Computed values

formula	symmetry	case	theory	result
alpha-SnS	Pnma	at 300 K	r²SCAN+rVV10	frequency below which phonons contribute 50% of κL 49 cm⁻¹; frequency below which phonons contribute 90% of κL 107 cm⁻¹
Cl3 Hg1 Tl1	Pnma, orthorhombic	-	r²SCAN+rVV10	energy above hull (E_hull) 0.0 meV atom⁻¹; cohesive energy 2.43 eV/atom; calculated density 6.34 g/cm^3; formation energy with SOC -0.979 eV/atom
Cl1 O1 V1	Pmmn, orthorhombic	temperature: 600 K	r²SCAN+U+rVV10	phonon frequency below which 50% of the heat is carried for a grain size of 100 nm 134 cm⁻¹; phonon frequency below which 90% of the heat is carried for a grain size of 100 nm 444 cm⁻¹
half-Heusler TmNiSb	-	-	r2SCAN	largest thickness-shear coupling k² 0.9 %; largest thin-film piezoelectric coefficient e31,f 0.36 C m⁻²; maximum piezoelectric energy-harvesting figure of merit (FOM) 0.76 GPa